Q: What does PBEsol give for Ti2PdAl8 [P4/mmm]?
A: The density of states within about 0.4 eV of the Fermi level is 0.496 states/eV per atom.

Q: What does PET-OMAD-S (machine-learned potential) give for GaAl2PAs2 [Immm]?
A: The volume is 17.5 Å³ per atom.

Task: estimate the HSE06 result for a (100)-oriented CsSrBi surface [P4/nmm] (film thickness 11.4 Å).
Answer: surface energy 0.34 J/m²

Q: What does PET-MAD-S 1.6 (machine-learned potential) give for La2Pt6Zn [P-3m1]?
A: The lowest optical phonon at the zone centre (negative if imaginary) is 59.57 cm⁻¹.

Task: estimate the r2SCAN+D3(BJ) result for S substituting for Se (3-fold site) in Sb3Se4 [R-3m] (1 in 16).
Answer: density of states within about 0.4 eV of the Fermi level 0.390 states/eV per atom

Q: What does HSE06 give for a (010)-oriented CdZn4Te5 surface [Cm] (film thickness 4.3 Å)?
A: The electron affinity is 2.80 eV.

Q: What does HISS give for the (110) surface plane of Cs2RuCl6 (cesium hexachlororuthenate) [Fm-3m] (film thickness 14.3 Å)?
A: The net moment is 0.22 μB per atom.

Q: What does HSE06 give for a (100)-oriented RbK2H2F surface [I4/mmm] (film thickness 7.9 Å)?
A: The computed smallest direct gap is 3.423 eV.

Q: What does HSE06 give for a neutral Ni vacancy (site 4 of 4) in Ir3PtNi4Si8 [Pm] (32-atom cell, from the pure elements) (remark: doubtful: it includes the strain energy of another functional's geometry)?
A: The defect formation energy is 2.25 eV.

Q: What does PET-OMat-S (machine-learned potential) give for TiV2Ir [F-43m]?
A: The longitudinal speed of sound in a polycrystal is 5.495 km/s, the transverse speed of sound in a polycrystal is 2.759 km/s and the elastic Debye temperature is 381.4 K.

Q: What does MACE-MPA-0 (machine-learned potential) give for Nb2Co3Sn [P63/mmc]?
A: The energy of formation is -0.10 eV per atom.

Task: estimate the PBEsol result for a neutral Cu vacancy in RhCuZn6 [Pmm2] (32-atom host supercell, chemical potentials taken from the elemental phases).
Answer: defect formation energy 0.69 eV

Task: estimate the TPSS result for a Br atom occupying a Te lattice site (next to 6 Sn) in PbSnSeTe [R-3m] (site fraction 1/8) (remark: doubtful: it includes the strain energy of another functional's geometry).
Answer: substitution energy -0.03 eV

Task: estimate the r²SCAN result for a (100)-oriented Pd5Cu2Sb surface [I4/mmm] (film thickness 8.1 Å).
Answer: mean distance to the nearest neighbour 2.592 Å, distance between the film's outermost nuclei 6.069 Å and shortest distance between two atoms 2.527 Å

Task: estimate the r²SCAN result for RuCoCu2 [P4/mmm].
Answer: density of states within about 0.2 eV of the Fermi level 0.661 states/eV per atom, mean Fermi velocity 3.830 10⁵ m/s, spin polarisation near the Fermi level 7.99 % and largest spin moment on one atom 2.028 μB

Q: What does WC give for a (100)-oriented Ba2HgSbBi surface [Cmc21] (film thickness 7.4 Å) (remark: doubtful: it includes the strain energy of another functional's geometry)?
A: The surface energy is 0.59 J/m².

Task: estimate the DD-r2SCANH result for Zr substituting for La (site 1 of 2) in La2TaNbO8 [P2] (1 in 4).
Answer: computed widest gap near the Fermi level 3.052 eV, computed gap between filled and empty levels 2.234 eV, net spin moment of the cell 1 μB and largest spin moment on one atom 0.752 μB

Task: estimate the HSE06 result for RbPt2Se3 [R-3m].
Answer: computed widest gap near the Fermi level 1.727 eV and computed gap between filled and empty levels 1.727 eV

Q: What does r2SCAN+D3(BJ)-ATM give for a neutral Cu vacancy in Sr2CaCu2 [P4/mbm] (30-atom host supercell, chemical potentials taken from the elemental phases)?
A: The defect formation energy is 0.33 eV.

Task: estimate the PBEsol result for a (010)-oriented Cu2ZnSiSSe3 surface [Cm] (film thickness 7.7 Å).
Answer: computed smallest direct gap 1.363 eV

Task: estimate the HLE17 result for a (11-20)-oriented SrAuBi surface [P-6m2] (film thickness 7.2 Å) (remark: doubtful).
Answer: work function 3.97 eV

Task: estimate the r²SCAN result for a (010)-oriented ZrSSe surface [Pnma] (film thickness 3.8 Å).
Answer: electron affinity 4.53 eV

Q: What does PET-MAD-S 1.6 (machine-learned potential) give for Sn2Ge2SeS5 [P21] (remark: doubtful: it includes the strain energy of another functional's geometry)?
A: The energy of mixing from SnGeSe3 and SnGeS3 in the P21/c structure is 3.375 meV/atom.

Q: What does HISS give for a neutral Cu-on-Pt antisite in Pt2NiCu5 [Pmmm] (32-atom supercell)?
A: The density of states within about 0.4 eV of the Fermi level is 0.333 states/eV per atom.

Q: What does PBEsol give for a (110)-oriented VMo3 surface [Fm-3m] (film thickness 4.4 Å)?
A: The work function is 4.59 eV.

Q: What does OFR2 give for TaPtSi [Pnma] (remark: doubtful: it includes the strain energy of another functional's geometry)?
A: The energy of formation is -0.70 eV per atom.

Q: What does PBEsol give for a Mg atom occupying a Ta lattice site in TaSi2 (tantalum disilicide) [P3212] (site fraction 1/9)?
A: The density of states within about 0.4 eV of the Fermi level is 0.281 states/eV per atom.

Q: What does PBEsol give for a (110)-oriented LaSc5Al4 surface [P4/mmm] (film thickness 9.5 Å)?
A: The computed band gap is 0.00 eV.

Task: estimate the PBEsol result for Cu5Sn [R32].
Answer: energy of formation 0.01 eV per atom

Task: estimate the AM05 result for a freestanding sheet of Ta5Se2.
Answer: density of states within about 0.4 eV of the Fermi level 0.646 states/eV per atom

Q: What does LDA give for a neutral S vacancy (site 1 of 4) in Zr2NbMoS8 [Imm2] (24-atom supercell)?
A: The density of states within about 0.4 eV of the Fermi level is 0.449 states/eV per atom.

Q: What does HSE06 give for a neutral Al vacancy (site 4 of 6) in Al8As3Sb5 [Pm] (64-atom cell, from the pure elements) (remark: doubtful: it includes the strain energy of another functional's geometry)?
A: The defect formation energy is 3.58 eV.